First-principles data

- monoclinic zirconia, Ge<sub>Zr</sub>-La<sub>Zr</sub> complex, charge 0, spin 1/2, about C1 symmetry, nucleus: Ge with 6 O at 1.87 to 2.03 Å, part of the defect, 2.92 Å from the atom with the most spin: r2SCAN on HSE06 geometries (remark: a lower, rearranged state exists) quadrupole coupling eQVzz/h of ⁷³Ge 5.61 MHz, net spin on the atom (in its Voronoi cell) -0.004 electrons
- rutile germanium dioxide, As<sub>Ge</sub>-V<sub>Ge</sub> complex, charge -2, spin 1/2, about C1 symmetry, nucleus: Ge with 6 O at 1.87 to 1.92 Å, 1.92 Å from the atom with the most spin: DFT-HSE06 quadrupole coupling eQVzz/h of ⁷³Ge 13.7 MHz, field-gradient asymmetry η 0.18, net spin on the atom (in its Voronoi cell) -0.008 electrons, net s spin on the atom (in its PAW sphere) -0.004 electrons, net p spin on the atom (in its PAW sphere) -0.009 electrons, net d spin on the atom (in its PAW sphere) -0.001 electrons
- α-alumina, Ca<sub>Al</sub>-Ge<sub>Al</sub> complex, charge +1, spin 1/2, about C1 symmetry, nucleus: Ge with 6 O at 1.88 to 1.92 Å, part of the defect, 5.3 Å from the atom with the most spin: r2SCAN on HSE06 geometries quadrupole coupling eQVzz/h of ⁷³Ge -3.49 MHz, net spin on the atom (in its Voronoi cell) 0.000 electrons
- monoclinic gallium oxide, Ge<sub>Ga</sub>-O<sub>i</sub> complex, charge 0, spin 1/2, on the Ga site with 4 O at a mean 1.84 Å, about C1 symmetry, nucleus: Ge with 5 O at 1.79 to 1.88 Å, part of the defect, 1.88 Å from the atom with the most spin: DD-PBE0 on HSE06 geometries (remark: this charge is never the stable one) quadrupole coupling eQVzz/h of ⁷³Ge -23.4 MHz, net spin on the atom (in its Voronoi cell) -0.002 electrons
- alpha-quartz silica, Ge<sub>Si</sub>-Cu<sub>i</sub> complex, charge 0, spin 1/2, about C1 symmetry, nucleus: Ge with 4 O at 1.76 to 2.09 Å and 1 Cu at 2.33 Å, part of the defect, 2.33 Å from the atom with the most spin: DD-PBE0 on HSE06 geometries (remark: this charge is never the stable one) quadrupole coupling eQVzz/h of ⁷³Ge 45.3 MHz, net spin on the atom (in its Voronoi cell) 0.282 electrons